Calculated properties

According to r²SCAN+rVV10, In2AgSe3I in P1, No. 1 has a theoretical E_gap of 1.28 eV.

According to r2SCAN, Pt2ZrCaAs2 in P6_3/mmc, No. 194 has a cell volume per atom of 19.8 Å^3/atom.